crystal  space group  system  method  result
MnCo2InGa2  I4/mmm  -  PBEsol  volume 13.1 Å³/atom
SnPtS2Te2  P2/m, No. 10  -3.6% uniaxial strain along [100]  r2SCAN+D3(BJ)  volume 25.1 Å³/atom
Ta2V3Ni  R-3m, No. 166  -  PBEsol+DMFT  largest lasting moment of a d shell in the paramagnet 0.219 μB; largest instantaneous moment of a d shell 1.876 μB; mass enhancement of the quasiparticles 1.221
Ba2TlTaO6  Fm-3m, No. 225  -0.8% uniaxial strain along [001]  PET-OMat-S (machine-learned potential)  lowest optical phonon at the zone centre (negative if imaginary) -94.43 cm⁻¹